First-principles data

SnPtS4 in P3m1 by PBE+D3(BJ) -> m_e* 0.55 m0
MnBr2 (manganese(II) bromide) in C2/m, no. 12, (001)-plane biaxial strain: +0.8% by r2SCAN+rVV10 (remark: doubtful) -> m_e* 1.72 m0